HSE06 hybrid DFT run on Hf8FeCoZn2 (I4/mmm, tetragonal) finished: calculated band gap = 0.00 eV
evGW@r2SCAN run on Al2SiO5 (Pnnm, orthorhombic), pressurized to 4 GPa finished: calculated band gap = 8.59 eV [lab value: Al2SiO5 (andalusite, Pnnm) at ambient pressure: band gap 9.2 eV (300 K, normal-incidence specular reflectance)]
HSE06 hybrid DFT run on YRu2Hg3 (P6/mmm, hexagonal) finished: calculated band gap = 0.00 eV
MS1 run on U2Hf (P6/mmm, hexagonal) finished: calculated band gap = 0.00 eV
PBEsol+DMFT run on Cs2NiIClBr2 (Pm), on the lattice of Cs2PtIClBr2 finished: calculated band gap = 3.17 eV
DFT (PBEsol) run on half-Heusler TiNiGe (F-43m), +1.6% uniaxial strain along [111] finished: calculated band gap = 0.59 eV
HSE06 hybrid DFT run on TiIr4Cu (F-43m, cubic) finished: calculated band gap = 0.00 eV
r2SCAN meta-GGA run on NiGeO2 (P1, triclinic), pressurized to 2 GPa finished: calculated band gap = 0.36 eV
HISS run on C10H8Cl2F2N2Pt (P-1, triclinic), pressurized to 1 GPa finished: calculated band gap = 4.23 eV
CAM-B3LYP run on In2GaPAs2 (Pm) finished: calculated band gap = 2.95 eV
HSE06 hybrid DFT run on Fe6In2SnPb3 (Imm2, orthorhombic), pressurized to 3 GPa (remark: not the ground state) finished: calculated band gap = 0.00 eV
DFT-LDA run on Nb2Ti3V4 (P-3m1, trigonal) finished: calculated band gap = 0.00 eV
HSE06 hybrid DFT run on La3Cu2Li4 (C2/m) finished: calculated band gap = 0.00 eV
r2SCAN meta-GGA run on TaFe6Ga (P4/mmm, tetragonal), uniaxially strained by -1.5% along [001] finished: calculated band gap = 0.00 eV
HSE06 hybrid DFT run on PtZrSe3Te (Pm), -1.5% uniaxial strain along [001] (remark: doubtful) finished: calculated band gap = 0.31 eV
HSEsol run on ordered Si1.5Ge0.5C (Cmc21, orthorhombic), uniaxially strained by -0.5% along [100] finished: calculated band gap = 1.86 eV